DFT results

With r2SCAN meta-GGA, we obtain for LuCo5P3 (Pnma, #62) a volumetric mass density of 8.81 g/cm^3, an energy above the convex hull of competing phases of -8 meV per atom, a cohesive energy (E_coh) of 5.01 eV per atom and an electronic density of states at the Fermi level N(EF) of 0.30 per eV per atom. Calculations on KBaP (P63/mmc, #194) with LAK yield a volumetric mass density of 3.60 g/cm^3. Calculations on Ti2PbN (P63/mmc) with r2SCAN meta-GGA yield a volumetric mass density of 8.66 g/cm^3, an energy above the convex hull of competing phases of 52 meV per atom, a cohesive energy (E_coh) of 5.28 eV per atom and an electronic density of states at the Fermi level N(EF) of 0.57 per eV per atom. Calculations on SrCaO2 (R-3m, #166) with r2SCAN+rVV10 yield a volumetric mass density of 4.34 g/cm^3, an energy above the convex hull of competing phases of 28 meV per atom and a cohesive energy (E_coh) of 5.60 eV per atom. Calculations on TiW4C5 (R-3m, #166) with r2SCAN meta-GGA yield a volumetric mass density of 13.68 g/cm^3, a cohesive energy (E_coh) of 7.78 eV per atom and an electronic density of states at the Fermi level N(EF) of 0.19 per eV per atom. Calculations on HfTi3Ge (I4/mmm, #139) with r2SCAN meta-GGA yield a volumetric mass density of 7.41 g/cm^3, an energy above the convex hull of competing phases of 22 meV per atom, a cohesive energy (E_coh) of 5.29 eV per atom and an electronic density of states at the Fermi level N(EF) of 0.77 per eV per atom. With r2SCAN meta-GGA, we obtain for MgAuIn (Pnma, #62) a volumetric mass density of 9.02 g/cm^3, an energy above the convex hull of competing phases of 57 meV per atom, a cohesive energy (E_coh) of 2.92 eV per atom and an electronic density of states at the Fermi level N(EF) of 0.30 per eV per atom. With r2SCAN meta-GGA, we obtain for Y2GaGe2 (Immm, #71) a volumetric mass density of 6.07 g/cm^3, a cohesive energy (E_coh) of 4.57 eV per atom and an electronic density of states at the Fermi level N(EF) of 0.444 per eV per atom. Calculations on PbNi2F6 (Fm-3m, #225) with DFT (PBE) yield a volumetric mass density of 5.74 g/cm^3, an energy above the convex hull of competing phases of 53 meV per atom and a cohesive energy (E_coh) of 4.03 eV per atom. Experiment gives (Na2O)0.25(B2O3)0.75 (alloy, amorphous) a density of 2.266 g/cm³ (annealed glass, batch composition, Archimedes in kerosene). With r2SCAN+rVV10, we obtain for NaB3O5 (P21, #4) a volumetric mass density of 2.72 g/cm^3, an energy above the convex hull of competing phases of 88 meV per atom and a cohesive energy (E_coh) of 6.30 eV per atom. Calculations on Mg2Cd2O3(OH)2 (P-3m1, #164) with r2SCAN+rVV10 yield a volumetric mass density of 5.39 g/cm^3, an energy above the convex hull of competing phases of 32 meV per atom and a cohesive energy (E_coh) of 4.15 eV per atom. As measured, CaTiO3 (Pnma) has a density of 4 g/cm³. Calculations on CaTiO3 (P21/c) with r2SCAN meta-GGA yield a volumetric mass density of 3.52 g/cm^3 and a cohesive energy (E_coh) of 6.42 eV per atom. Calculations on CaTa2O6 (P42/mnm, #136) with DFT (PBE) yield a volumetric mass density of 7.14 g/cm^3, an energy above the convex hull of competing phases of 64 meV per atom and a cohesive energy (E_coh) of 7.05 eV per atom. With r2SCAN meta-GGA, we obtain for Rb4Cu5O10 (C2/m, #12) a volumetric mass density of 4.30 g/cm^3, an energy above the convex hull of competing phases of 30 meV per atom, a cohesive energy (E_coh) of 3.69 eV per atom and an electronic density of states at the Fermi level N(EF) of 0.44 per eV per atom. As measured, FeS (phase not stated) has a density of 4.7 g/cm³ (298 K) and a cohesive energy of 792 kJ/mol (heats of formation). Calculations on FeS (Pnma, #62) with r2SCAN meta-GGA yield a volumetric mass density of 3.79 g/cm^3, a cohesive energy (E_coh) of 4.31 eV per atom and an electronic density of states at the Fermi level N(EF) of 0.508 per eV per atom. As measured, TcCl4 (Pbca) has a density of 3.3 g/cm³. With r2SCAN+rVV10, we obtain for TcCl4 (I4/mmm, #139) a volumetric mass density of 3.39 g/cm^3, an energy above the convex hull of competing phases of 246 meV per atom, a cohesive energy (E_coh) of 3.17 eV per atom and an electronic density of states at the Fermi level N(EF) of 0.40 per eV per atom. With r2SCAN meta-GGA, we obtain for Li2PdBi2 (P21/c, #14) a volumetric mass density of 7.56 g/cm^3, an energy above the convex hull of competing phases of 68 meV per atom, a cohesive energy (E_coh) of 2.75 eV per atom and an electronic density of states at the Fermi level N(EF) of 0.03 per eV per atom. With r2SCAN meta-GGA, we obtain for MoPt2-type VPt2 (Immm) a volumetric mass density of 16.79 g/cm^3, an energy above the convex hull of competing phases of -40 meV per atom, a cohesive energy (E_coh) of 5.96 eV per atom and an electronic density of states at the Fermi level N(EF) of 0.55 per eV per atom. With r2SCAN meta-GGA, we obtain for TlGdCuI5 (C2/c, #15) a volumetric mass density of 5.34 g/cm^3, an energy above the convex hull of competing phases of 47 meV per atom and a cohesive energy (E_coh) of 3.05 eV per atom. Experimentally, Li4Sr3Sb4 (Immm) has a density of 4.52 g/cm³ (single crystal, measured density). With DFT (PBE), we obtain for Li4Sr3Sb4 (Immm, #71) a volumetric mass density of 4.47 g/cm^3, an energy above the convex hull of competing phases of -12 meV per atom, a cohesive energy (E_coh) of 2.89 eV per atom and an electronic density of states at the Fermi level N(EF) of 0.17 per eV per atom. Calculations on KBe2ReN4 (P3, #143) with r2SCAN+rVV10 yield a volumetric mass density of 3.87 g/cm^3, an energy above the convex hull of competing phases of 116 meV per atom and a cohesive energy (E_coh) of 5.10 eV per atom. With r2SCAN+rVV10, we obtain for PtPb2 (Fm-3m, #225) a volumetric mass density of 13.38 g/cm^3, a cohesive energy (E_coh) of 4.31 eV per atom and an electronic density of states at the Fermi level N(EF) of 0.44 per eV per atom. Calculations on VMnOsGe (F-43m, #216) with r2SCAN meta-GGA yield a volumetric mass density of 11.19 g/cm^3, an energy above the convex hull of competing phases of 31 meV per atom, a cohesive energy (E_coh) of 5.20 eV per atom and an electronic density of states at the Fermi level N(EF) of 0.64 per eV per atom. Calculations on WSBr (F-43m, #216) with r2SCAN+D4 yield a volumetric mass density of 7.94 g/cm^3 and an energy above the convex hull of competing phases of 28 meV per atom. Experimentally, LiBO2 (P21/c) has a density of 2.18 g/cm³. With r2SCAN+rVV10, we obtain for LiBO2 (P21/c, #14) (non-spin-polarized) a volumetric mass density of 2.27 g/cm^3 and a cohesive energy (E_coh) of 5.97 eV per atom. With r2SCAN meta-GGA, we obtain for RaLaCuSe3 (Cmcm, #63) a volumetric mass density of 6.35 g/cm^3, an energy above the convex hull of competing phases of -47 meV per atom and a cohesive energy (E_coh) of 4.65 eV per atom. With r2SCAN meta-GGA, we obtain for CaPb2WO6 (R3, #146) a volumetric mass density of 8.44 g/cm^3, an energy above the convex hull of competing phases of 48 meV per atom and a cohesive energy (E_coh) of 5.45 eV per atom. With r2SCAN meta-GGA, we obtain for K3CuO3 (Cmcm, #63) a volumetric mass density of 2.88 g/cm^3, an energy above the convex hull of competing phases of 34 meV per atom and a cohesive energy (E_coh) of 3.31 eV per atom. With r2SCAN+U, we obtain for CuFeCl4 (P-42c) a volumetric mass density of 2.91 g/cm^3 and an energy above the convex hull of competing phases of 57 meV per atom. Calculations on (SeCl3)(SO3Cl) (P3, #143) with r2SCAN+D4 yield a volumetric mass density of 2.12 g/cm^3 and an energy above the convex hull of competing phases of 42 meV per atom. With DFT (PBE), we obtain for half-Heusler ZrNiGe (F-43m, #216) a volumetric mass density of 7.22 g/cm^3 and a cohesive energy (E_coh) of 5.69 eV per atom. With DFT (PBE), we obtain for ThUHg6 (P-3m1, #164) a volumetric mass density of 13.83 g/cm^3, an energy above the convex hull of competing phases of 69 meV per atom, a cohesive energy (E_coh) of 1.76 eV per atom and an electronic density of states at the Fermi level N(EF) of 1.01 per eV per atom.